Simulation summary

rutile TaO2 in P42/mnm | r²SCAN | volume-specific absorption cross-section σ_abs/V of a small sphere in H₂O (400–700 nm) 33 μm²/μm³ | volume-specific absorption cross-section σ_abs/V of a small sphere in H₂O (700–1350 nm) 14 μm²/μm³
ZnGe2P in Pmm2 | r²SCAN | average interband dielectric loss factor ε″ over the 800–2500 nm band 5.6